First-principles data

r2SCAN run on InZnMg3Ca2 in P-1 finished: mean distance from In to its 10 nearest neighbours = 3.155 Å